(010)-oriented NiSi (Pnma axes, b shortest) with 10.6 oxygen atoms per square nanometer adsorbed on its previously bare surface, lateral cell area of 1.13 nm²
functional: r2SCAN+rVV10
remark: a rebuilt layer, which a real surface needn't reach; from a provisional projection; the starting surface has a lower form
mean O-Si ICOHP (added O bonded to 2 Si): -8.45 eV
mean O-Si bond order ICOBI (added O bonded to 2 Si): 0.74